| Compound | Symmetry | Case | Functional | Remark | Result | observed |
|---|---|---|---|---|---|---|
| L12 Pd3V | - | +0.8% isotropic strain within the (111) plane | DFT (PBEsol) | not the ground state; without LO-TO splitting | highest-frequency Γ mode without LO–TO splitting 220 1/cm | - |
| InAl2GaBAs5 | Cm | +3% biaxial strain in the (001) plane, other dimensions held | PBEsol+D3 | - | computed minimum vertical band gap 0.443 eV | - |
| YAg2In4 | P4/mmm | - | HISS | - | computed band gap E_g 0.00 eV | - |
| Au2MgSiTe4 | I-42m | - | mBJ | - | hole eff. mass (directional harmonic avg.) 0.185 m0 | - |
| Sb2Te3 | Pnma | - | r2SCAN+D3(BJ) | - | hole eff. mass (directional harmonic avg.) 0.283 m0; highest Gamma-point phonon wavenumber of the calculated cell 178.4 1/cm | Sb2Te3 (R-3m): hole mass 0.34 m_e (lower valence band, pocket principal axis m2) |
| Al5InN6 | R3 | - | DFT-LDA | - | volume per atom 10.9 Å³ per atom | - |
| ZrAg2KCsS4 | P2 | -1.2% isotropic strain within the (010) plane | DD-RSH-CAM | - | computed minimum vertical band gap 4.395 eV | - |
| AuAlTe2 | I-42d | - | B3LYP | - | volume per atom 31.6 Å³ per atom | - |
| CaLaAsTe | R3m | - | PET-OMAD-S (machine-learned potential) | - | lowest Γ-point phonon frequency excluding acoustic modes (imaginary reported as negative) 89.36 1/cm | - |
| TaMoCoPt | Pmmm | - | DFT (PBEsol) | - | electronic density of states near the Fermi level (within about 0.2 eV) 0.616 states/eV per atom; mean magnitude of the group velocity on the Fermi surface 4.888 10⁵ m/s; G_VRH 136.0 GPa; Young's modulus E in the Hill approximation 350.1 GPa; Voigt-Reuss-Hill Poisson ratio ν_VRH 0.287; v_L (polycrystal) 5.430 km/s | - |
| CdHg2Zn2Se5 | I-4m2 | +1% biaxial strain in the (001) plane | r2SCAN meta-GGA | - | computed minimum vertical band gap 0.456 eV | - |
| ZnBiInS4 | Imma | - | r2SCAN meta-GGA | - | volume per atom 23.3 Å³ per atom | - |
| Cu2AgZn3 | P4/mmm | - | PET-OMAD-S (machine-learned potential) | without LO-TO splitting | highest-frequency Γ mode without LO–TO splitting 205 1/cm | - |
| Fe2La2Si2C | C2/m | - | DFT (PBEsol) | - | formation enthalpy -0.65 eV atom⁻¹ | - |
| AgNi6Sb | P-6m2 | in the Ni6InSb lattice | PBEsol+SOC | - | electronic density of states near the Fermi level (within about 0.2 eV) 1.368 states/eV per atom; maximum site-projected spin moment 0.176 Bohr magnetons; magnitude of the largest atomic orbital magnetic moment 0.017 Bohr magnetons | - |
| Mg2B | P-3m1 | - | DFT (PBEsol) | - | formation enthalpy -0.05 eV atom⁻¹ | - |